First-principles data

When gaseous SiF(NH2)3 (name: triaminofluorosilane) is calculated with binary-encounter-Bethe (BEB) theory on G0W0 levels//ωB97X-D3(BJ) (remark: this method missed its lab check), the peak total electron-impact ionization cross section is 12.1 Å².
When Pt replacing Ti in rutile (titanium dioxide) (charge +2, spin 1, about C1 symmetry, nucleus: O with 3 Ti at 1.92 to 1.99 Å, 2.77 Å from the atom with the most spin, mean of 2 alike) is calculated with DD-PBE0 on HSE06 geometries, the isotropic ¹⁷O hyperfine coupling a is -0.95 MHz, the axial ¹⁷O hyperfine coupling b (A∥ = a + 2b) is -1.65 MHz and the net spin on the atom (in its Voronoi cell) is 0.018 electrons.
When the band of the bend of OH bonded to Ga and In (the higher in wavenumber of 2 such; one mode per cell) at the reacting site after the step O-GaMe2* + H2O → O-GaMe(OH)* + CH4 (earlier: GaMe3 binds at O-H and loses Me as CH4) on amorphous InGaZnO4 with a surface OH density of 6.9 nm⁻² (1.2 nm² per periodic cell) is calculated with r²SCAN+rVV10 (remark: not checked against measurements; one small patch, and a learned potential made the glass; the product may have lower forms), the infrared intensity (per cell, field normal to the surface) is 10 km/mol.
We ran r2SCAN on a Zn atom (bonded to 5 O at 1.95 to 2.20 Å) in amorphous indium gallium zinc oxide with an atomic ratio of In:Ga:Zn = 3:2:1 (undefected host, quenched structure no. 3) (remark: such values missed their lab check; a learned potential made the glass) and found that its quadrupole coupling C_Q of ⁶⁷Zn is -14.3 MHz and its field-gradient asymmetry η is 0.75.
When HCOO(ads) on PF3-precovered Rh(111) with a PF3 areal density of 3.0 × 10^14 cm⁻² (slab cell with a surface area of 1.01 nm²) is calculated with rev-vdW-DF2 (remark: this method missed its lab check on clean surfaces), the formation energy (against H2O(g), CH4(g) and H2(g)) is 1.08 eV and the change in adsorption energy from the clean surface (positive if weaker) is -0.05 eV.
We ran r²SCAN+rVV10 on the reaction Sn-O + HBr → Sn-Br + H-O of one molecule with one Sn-O bond in SnO2 in non-crystalline form (initial state with the molecule next to one typical site: 2.05 Å bond, target Sn with 6 O neighbors, leaving O with 3 Sn neighbors, angles to the bond 102° and 130°) (remark: a learned potential made the glass; other bonds change too) and found that its distance from the attacked Sn to the leaving O is 2.57 Å, its distance from the attacked Sn to the molecule's Br is 2.73 Å, its distance from the molecule's Br to the transferred H is 1.44 Å and its distance from the leaving O to the transferred H is 2.35 Å.
We ran HSE06 on a missing O atom complexed with N replacing O in magnesium oxide (charge +2, spin 1/2, about C2 symmetry, nucleus: N with 6 Mg at 2.07 to 2.22 Å, part of the defect and with the most spin) and found that its isotropic ¹⁴N hyperfine coupling a is 12.4 MHz, its axial ¹⁴N hyperfine coupling b (A∥ = a + 2b) is 35.8 MHz, its quadrupole coupling eQVzz/h of ¹⁴N is 6.45 MHz, its field-gradient asymmetry η is 0.23, its net spin on the atom (in its Voronoi cell) is 0.798 electrons and its net s spin on the atom (in its PAW sphere) is 0.015 electrons.
We ran RPBE//r²SCAN+rVV10 on the etch step *RuO3 + *O → RuO4(g) (the Ru is an adatom, and takes O from the terrace) on Ru(0001) with 4.0 O per nm² on its terrace (1.01 nm² cell) (remark: not checked against measurements; other bonds change too) and found that its reaction energy (to the separated products) is 2.78 eV, its reaction energy (to the adsorbed products, before desorption) is 1.05 eV, its desorption energy of the gaseous product is 1.72 eV and its desorption energy of the gaseous product (from its lowest adsorbed form found) is 2.18 eV.
We ran PBEsol on HSE06 geometries on H in an interstitial position complexed with W replacing Hf in monoclinic hafnium oxide [P21/c, #14] (charge +1, spin 1, about C1 symmetry, nucleus: Hf with 7 O at 2.03 to 2.27 Å, 3.45 Å from the atom with the most spin) and found that its net spin on the atom (in its Voronoi cell) is 0.006 electrons.
We ran r²SCAN ΔSCF on a Zn atom (neighbours O at 1.87, 1.91, 1.94 and 2.14 Å; nearest metal Ga at 2.76 Å) in gallium zinc oxide (amorphous, 2 Ga per 1 Zn) (undefected host, quenched structure no. 4) (remark: not checked against measurements; a learned potential made the glass) and found that its core-level Zn 2p binding-energy shift (relative to its element's mean in the defect-free film) is 0.25 eV.
We ran r²SCAN on r²SCAN+rVV10 geometries on the reaction Ge-S + NH3 → Ge-NH2 + H-S of one molecule with one Ge-S bond in GeS2 in non-crystalline form (for one 2.42 Å Ge–S bond selected for low product energy, attacked Ge coordinated by 2 S, leaving S by 2 Ge, Ge–S–Ge angle 89°) (remark: barely checked against measurements; a learned potential made the glass; probably about 0.2 eV too low, to judge by coupled cluster on molecules; the highest of 2 saddles; includes a lasting rearrangement of the glass) and found that its transition-state energy (relative to the free gas and the empty glass) is 0.56 eV.
When the reaction SiH2CH3* + H* → SiH2* + CH4(g) (elimination from an adsorbed fragment; the group's CH3 leaves with the other site's H) at two neighbouring rebonded atoms at a step's foot (Si-SiH2CH3 and Si-H) on 2×1-reconstructed Si(001) with rebonded SB steps, otherwise H-terminated (in-plane supercell area 4.73 nm²) is calculated with HSE06-D3(BJ)//r²SCAN+rVV10 (remark: not checked against measurements), the activation barrier (from the start of the path) is 2.89 eV.